Calculated properties

With DFT-r2SCAN, we obtain for CrRu<sub>4</sub>Ga<sub>2</sub>Al in I4mm, #107 a shear modulus of 106 GPa and a Young's modulus of 272 GPa.
Calculations on SbAsS3 in P21/c with DFT-r2SCAN yield a shear modulus of 9 GPa and a Young's modulus of 21 GPa.
With DFT-r2SCAN, we obtain for BaY<sub>2</sub>TiO<sub>6</sub> in C2/m, #12 a volume of 14 Å³/atom.
Calculations on Sr<sub>3</sub>MgIrO<sub>6</sub> in R-3c, #167 with DFT-r2SCAN yield a formation energy of -2.5 eV/atom.